First-principles data

Task: estimate the DFT-r2SCAN result for Cr4Fe3Ni [P-4m2] (remark: doubtful).
Answer: total magnetic moment per atom 0.5 Bohr magnetons per atom

Task: estimate the DFT-r2SCAN result for Cs2RuCl5Br [I4mm] (-1.5% uniaxial strain along [100]).
Answer: total magnetic moment per atom 0.2 Bohr magnetons per atom